First-principles data

Within r²SCAN+rVV10, C₁₀H₁₀Br₂N₂Pd in C2/m ((100)-plane biaxial strain: -1%) (remark: doubtful) is found to have a mh* (harmonic average over directions) of 3.587 mₑ.
Within GGA-PBEsol, PbNiC₂O₆ in R3̄m is found to have a mh* (harmonic average over directions) of 3.074 mₑ and a maximum local spin moment of 1.602 Bohr magnetons.
ordered In₀.₅Al₀.₅N in Pca2₁ was studied in GLLB-SC, where its mh* (harmonic average over directions) equals 0.840 mₑ.
CaAl₂Te₄ in I422 was studied in MS2, where its mh* (harmonic average over directions) equals 0.512 mₑ.
SrSiF₆ in R3̄ was studied in LDA, where its mh* (harmonic average over directions) equals 3.572 mₑ.
A sheet of InSe was studied in GGA-PBEsol, where its mh* (harmonic average over directions) equals 3.891 mₑ.
Lu2Ge2O5 in P-3m1 (on the lattice of Sc2Ge2O5) was studied in LDA, where its mh* (harmonic average over directions) equals 1.096 mₑ.
Within TM, Rb₂LaReN₄ in I4̄ (in the K₂LaReN₄ lattice) (remark: doubtful) is found to have a mh* (harmonic average over directions) of 2.616 mₑ.
Y₄Hf₃Ge₃O₁₈ in Cm was studied in r²SCAN+rVV10 (remark: doubtful), where its mh* (harmonic average over directions) equals 1.550 mₑ.
K₄CuAgSbBi in Cm (+1.5% strain along [001], no Poisson relaxation) was studied in GGA-PBEsol, where its mh* (harmonic average over directions) equals 1.253 mₑ, its strain energy per atom equals 0.504 meV/atom and its tension-positive uniaxial stress equals 0.401 GPa.
Within r²SCAN, Cu₂ZnO₄ in I4₁/a ((001)-plane biaxial strain: -2.4%) (remark: doubtful) is found to have a mh* (harmonic average over directions) of 3.252 mₑ.
davemaoite (CaSiO₃) in Pm3̄m (at p = 3 GPa) was studied in r²SCAN, where its mh* (harmonic average over directions) equals 0.878 mₑ.
rhombohedral KNbO3 in R3m was studied in GGA-PBEsol (remark: doubtful), where its mh* (harmonic average over directions) equals 1.663 mₑ.
LiScPb₂O₆ in R3 was studied in vdW-DF (remark: doubtful), where its mh* (harmonic average over directions) equals 2.885 mₑ.
Within GGA-PBEsol, Pb₂ZrTiO₆ in Pmm2 ((001)-plane biaxial strain: -1.5%) (remark: doubtful) is found to have a mh* (harmonic average over directions) of 0.499 mₑ.
Sn₃Cl₄Br₂ in P3̄m1 was studied in LDA, where its mh* (harmonic average over directions) equals 1.610 mₑ.
Sn₆H₁₄O₅ in C2 (at p = 3 GPa) was studied in HLE16, where its mh* (harmonic average over directions) equals 1.725 mₑ.
LuScH₄F₂ in I4/mmm was studied in GGA-PBEsol, where its mh* (harmonic average over directions) equals 0.601 mₑ.
Sr₂AgO₂I in R3̄m was studied in GGA-PBEsol, where its mh* (harmonic average over directions) equals 0.657 mₑ, its isotropic shear modulus μ (Hill approximation) equals 18.34 GPa, its Young's modulus (Voigt–Reuss–Hill average) equals 49.00 GPa, its elastic tensor component C11 equals 80.57 GPa and its elastic tensor component C12 equals 39.84 GPa.
Al4CO4 in Cmc21 was studied in TPSS (remark: doubtful), where its mh* (harmonic average over directions) equals 5.344 mₑ.
Within HSE06, Sr₂HfTiO₆ in I4/m (sheared by +3% between the [001] and [110] axes) (remark: doubtful) is found to have a mh* (harmonic average over directions) of 1.624 mₑ.
Within WC, KInBr₃ in R3 (in the KInCl₃ lattice) is found to have a mh* (harmonic average over directions) of 0.807 mₑ.
ordered Sn₀.₅Si₀.₅O₂ in F4̄3m was studied in LDA (remark: doubtful), where its mh* (harmonic average over directions) equals 2.488 mₑ.
ZnS in P3m1 ((112̄0)-plane biaxial strain: -1.6%) was studied in GGA-PBEsol, where its mh* (harmonic average over directions) equals 0.387 mₑ, its strain energy per atom equals 4.733 meV/atom and its average in-plane normal stress (+ tensile, − compressive) equals -2.246 GPa. Experimentally, unstrained ZnS (phase not stated) has a hole mass of 0.57 m_e (average weighted mass).